DFT results

When cubic CsGeBr3 (Pm-3m) is calculated with PBE, the hole mass (harmonic mean over directions) is 0.082 m_e.